First-principles data

the gas-phase dissociation SiH3(NHtBu)⁺ → SiH2(NHtBu) + H⁺ was studied in ωB97M-V//ωB97X-D3(BJ) (remark: not checked against measurements), where its ΔE_diss(0 K) equals 8.97 eV.

the gas-phase dissociation InH3(C2H4)⁺ (rearranged) → InH3 + C2H4⁺ was studied in ωB97M-V//ωB97X-D3(BJ) (remark: not checked against measurements), where its ΔE_diss(0 K) equals 3.02 eV.

Within ωB97M-V//ωB97X-D3(BJ), the gas-phase dissociation GeH(OH)⁺ → Ge(OH) + H⁺ (remark: not checked against measurements) is found to have a ΔE_diss(0 K) of 7.28 eV.

Within ωB97M-V//ωB97X-D3(BJ), gas-phase fragmentation of the RuHF2⁻ anion to RuF2⁻ and atomic hydrogen (remark: not checked against measurements) is found to have a ΔE_diss(0 K) of 2.32 eV.

the gas-phase dissociation Mo(NtBu)2Me⁺ → Mo(NtBu)2 + CH3⁺ was studied in ωB97M-V//ωB97X-D3(BJ) (remark: not checked against measurements; a ground state's spin is unsure), where its ΔE_diss(0 K) equals 6.12 eV.

Within ωB97M-V//ωB97X-D3(BJ), formation of the Br⁺ fragment ion from gaseous CH2Br⁺ by neutral loss of CH2 (remark: not checked against measurements) is found to have a ΔE_diss(0 K) of 6.50 eV.

the gas-phase dissociation InH2(OSiMe3)⁺ → InH2 + OSiMe3⁺ (rearranged) was studied in ωB97M-V//ωB97X-D3(BJ) (remark: not checked against measurements), where its ΔE_diss(0 K) equals 1.43 eV.

the gas-phase dissociation GeH3(tBu)⁺ → GeH2(tBu) + H⁺ was studied in ωB97M-V//ωB97X-D3(BJ) (remark: not checked against measurements), where its ΔE_diss(0 K) equals 8.35 eV.

the dissociation of gas-phase SO2H2⁺ into S(O)H2⁺ and O was studied in ωB97M-V//ωB97X-D3(BJ) (remark: not checked against measurements; the ion is at best metastable), where its ΔE_diss(0 K) equals 2.59 eV.

the gas-phase dissociation SiMe3(NEtMe)⁺ → SiMe3⁺ + NEtMe was studied in ωB97M-V//ωB97X-D3(BJ) (remark: not checked against measurements), where its ΔE_diss(0 K) equals 2.71 eV.

the gas-phase dissociation PtOCl⁺ → PtO⁺ + Cl was studied in ωB97M-V//ωB97X-D3(BJ) (remark: not checked against measurements), where its ΔE_diss(0 K) equals 2.44 eV.

the gas-phase dissociation InCl3(thf)⁺ → InCl2(thf) + Cl⁺ (thf: tetrahydrofuran) was studied in ωB97M-V//ωB97X-D3(BJ) (remark: not checked against measurements), where its ΔE_diss(0 K) equals 7.05 eV.

the gas-phase dissociation GaFBr⁺ → GaF + Br⁺ was studied in ωB97M-V//ωB97X-D3(BJ) (remark: not checked against measurements), where its ΔE_diss(0 K) equals 4.48 eV.

Within ωB97M-V//ωB97X-D3(BJ), the gas-phase dissociation AsH2Et⁺ → AsH2⁺ + C2H5 (remark: not checked against measurements) is found to have a ΔE_diss(0 K) of 3.06 eV.

the gas-phase dissociation CuCl(PH3)⁻ → Cu(PH3)⁻ (as loosely held pieces) + Cl was studied in ωB97M-V//ωB97X-D3(BJ) (remark: not checked against measurements), where its ΔE_diss(0 K) equals 4.26 eV.

Within ωB97M-V//ωB97X-D3(BJ), formation of the Cl⁺ fragment ion from gaseous PHCl⁺ by neutral loss of PH (remark: not checked against measurements) is found to have a ΔE_diss(0 K) of 7.44 eV.

formation of the Cl⁺ fragment ion from gaseous NbCl5(NH3)⁺ by neutral loss of NbCl4(NH3) was studied in ωB97M-V//ωB97X-D3(BJ) (remark: not checked against measurements), where its ΔE_diss(0 K) equals 6.08 eV.

the gas-phase dissociation Y(vinyl)Cl2⁻ → YCl2⁻ + C2H3 was studied in ωB97M-V//ωB97X-D3(BJ) (remark: not checked against measurements), where its ΔE_diss(0 K) equals 2.99 eV.

Within ωB97M-V//ωB97X-D3(BJ), the gas-phase dissociation C5F12⁻ (much stretched) → CF3CF2CF2CF2CF2 + F⁻ (parent molecule: perfluoropentane) (remark: not checked against measurements) is found to have a ΔE_diss(0 K) of 2.14 eV.

Within ωB97M-V//ωB97X-D3(BJ), the gas-phase dissociation PH(SiH3)⁺ (rearranged) → P(SiH3)⁺ (rearranged) + H (remark: not checked against measurements) is found to have a ΔE_diss(0 K) of 3.53 eV.

Within ωB97M-V//ωB97X-D3(BJ), the gas-phase dissociation AlCl(OtBu)⁺ (rearranged) → AlCl⁺ + OtBu (remark: not checked against measurements) is found to have a ΔE_diss(0 K) of 5.15 eV.

Within ωB97M-V//ωB97X-D3(BJ), the dissociation of gas-phase GeFCl3⁺ into GeCl3⁺ and F (remark: not checked against measurements) is found to have a ΔE_diss(0 K) of 1.88 eV.

MoF4Cl⁻(g) → MoF3Cl(g) + F⁻(g) was studied in ωB97M-V//ωB97X-D3(BJ) (remark: not checked against measurements), where its ΔE_diss(0 K) equals 4.16 eV.

the gas-phase dissociation SiMe(NEt2)⁺ → Si(NEt2)⁺ + CH3 was studied in ωB97M-V//ωB97X-D3(BJ) (remark: not checked against measurements), where its ΔE_diss(0 K) equals 1.62 eV.